Simulation summary

Compound; Symmetry; Case; Theory; Remark; Result
Y₂ZnS₄; Pnma; S antisite on the Zn site; r²SCAN with HSE06 band edges; -; free-to-bound emission linewidth at 300 K (electron capture in charge state -1) 0.47 eV
BaZn2Si2O7; Cmcm; Li on Zn's site; r²SCAN with HSE06 band edges; further charges may be stable; free-to-bound emission linewidth at 300 K (electron capture in charge state 0) 0.77 eV
SrLaGaO₄; I4mm; Sr antisite on the La site; r²SCAN with HSE06 band edges; -; free-to-bound emission linewidth at 300 K (electron capture in charge state 0) 0.62 eV
KLiYF₅; P2₁/c; Ba substitutional on K; r²SCAN with HSE06 band edges; -; FWHM at 300 K of the luminescence from hole capture by a centre of charge 0 0.79 eV
In₂O(PO₄); P1̄; vacant P site; r²SCAN with HSE06 band edges; -; FWHM at 300 K of the luminescence from hole capture by a centre of charge -3 0.48 eV
double perovskite Sr₂MgMoO₆; I4/m; F substitutional on O, 8h site at (0.22, 0.29, 0); r²SCAN with HSE06 band edges; further charges may be stable; FWHM at 300 K of the luminescence from hole capture by a centre of charge 0 0.64 eV
ordered Zr₀.₅Ti₀.₅S₂; C2/m; vacant S site, atomic position 4i: 0.12, 0, 0.77; r²SCAN+rVV10 with HSE06 band edges; further charges may be stable; FWHM at 300 K of the luminescence from hole capture by a centre of charge +1 0.29 eV
K₃ErSi₃O₈(OH)₂; Pnma; Si self-interstitial; r²SCAN with HSE06 band edges; further charges may be stable; FWHM at 300 K of the luminescence from hole capture by a centre of charge +1 0.77 eV